{"compound": "RbTeF6", "system": "(11-20) surface slab, ca. 8 Å thick, in the ordered crystal's own setting, outermost F sites occupied by Br", "method": "DFT-LDA", "work function [eV]": 7.02}
{"compound": "FeAl5", "space_group": "Pmma", "system": "(001) slab, 6.9 Å thick layer", "method": "DFT (PBEsol)", "work function [eV]": 4.31}